We ran HSE06 + spin-orbit coupling on Au3 Rb2 Tl1 (#51) and found that its intrinsic a-axis thermopower at 300 K is 9 μV K⁻¹.
We ran HSE06 + spin-orbit coupling on holes in AlPSe4 (P-42c) and found that its Seebeck coefficient at 900 K and a carrier concentration of 1e+18 cm⁻³ is 691 μV K⁻¹, its Seebeck coefficient at 900 K and a carrier concentration of 1e+19 cm⁻³ is 493 μV K⁻¹, its Seebeck coefficient at 900 K and a carrier concentration of 1e+20 cm⁻³ is 302 μV K⁻¹ and its Seebeck coefficient at 900 K and a carrier concentration of 1e+21 cm⁻³ is 143 μV K⁻¹.
We ran r2SCAN + spin-orbit coupling on Co4 Ru1 Sc5 (#123) and found that its MAE per unit volume is -0.38 MJ/m³.
We ran r2SCAN+rVV10 on SrGeSe2 (Pmc21) and found that its √⟨u_a²⟩ of Sr at 298 K is 0.093 angstrom, its root-mean-square displacement of strontium atoms along b at 298 K is 0.094 angstrom, its rms displacement of Sr along c at 298 K is 0.116 angstrom, its √⟨u_a²⟩ of Ge at 298 K is 0.115 angstrom, its root-mean-square displacement of germanium atoms along b at 298 K is 0.119 angstrom and its rms displacement of Ge along c at 298 K is 0.099 angstrom.
We ran HSE06 on interstitial hydrogen (H<sub>i</sub>) in Au3 Bi4 La3 (#220) (remark: further charges may be stable) and found that its (+1/-1) level relative to the valence band maximum is 0.69 eV and its (+1/-1) level's depth below the conduction band minimum is 0.09 eV.
When RbNaBiF6 (P-31c) is calculated with r2SCAN, the m<sub>e</sub>* (DOS) is 7.8 m₀, the effective density of states in the conduction band at 300 K is 5.5e+20 cm⁻³, the E(next same-spin CB) − E(lowest CB) is 0.00 eV, the m<sub>h</sub>* is 22 m₀, the valence-band density-of-states effective mass is 18 m₀ and the valence-band effective DOS at 300 K is 1.9e+21 cm⁻³.
When Sr2PtScO6 (C2/m) is calculated with r2SCAN, the Curie temperature is 137 K, the magnetic transition temperature (MFA) is 200 K, the paramagnetic Curie–Weiss temperature is 200 K and the magnon bandwidth is 155 meV.
When a zirconium trialuminide (001) contact to LaAsTe (001) is calculated with r2SCAN+rVV10 with HSE06 band edges (remark: this method failed a lab check: a barrier's change between two metals on one substrate), the Schottky barrier height for holes is 0.32 eV.
We ran r2SCAN + spin-orbit coupling on Fe3Ir (P4/mmm) and found that its MAE per unit volume is -4.57 MJ/m³ and its magnetocrystalline anisotropy energy is -0.48 meV per magnetic atom.
When the 193Ir Mössbauer spectrum of Ir1 Ni3 Sc2 Sn4 (#115) is calculated with r2SCAN, the electric quadrupole splitting at the iridium nucleus is -0.97 mm/s, the iridium electric field gradient (V<sub>zz</sub>) is -6.31 ×10²¹ V/m² and the (V<sub>xx</sub> − V<sub>yy</sub>)/V<sub>zz</sub> at the Ir site is 0.00.
We ran r2SCAN + spin-orbit coupling on Co4Ni7Rh (P-1) and found that its MAE per unit volume is 0.36 MJ/m³, its magnetocrystalline anisotropy energy is 0.027 meV per magnetic atom, its magnetocrystalline anisotropy field μ₀H_A is 0.75 T, its hardness parameter κ is 0.56 and its upper limit of the energy product is 291 kJ/m³.
When a neutral aluminum-site vacancy (VAl) in ordered Ti<sub>2</sub>Ga<sub>2.5</sub>Al<sub>0.5</sub> (#83) (aluminum chemical potential at its upper limit) is calculated with r2SCAN (remark: ends as Ga on Al's site, 4.8 Å from a vacancy of Ga), the energy of formation is 1.3 eV.